1. RuNiSi4 (space group P4/mmm): MACE-MPA-0 (machine-learned potential) (remark: doubtful: it relaxed to a cell whose proportions differ from the given one's by over 8%; without LO-TO splitting) highest-frequency Γ mode without LO–TO splitting 394 cm-1
2. TiSi3C4 (space group P3m1): PET-OMAD-S+D3(BJ) (machine-learned potential) (remark: without LO-TO splitting) highest-frequency Γ mode without LO–TO splitting 873 cm-1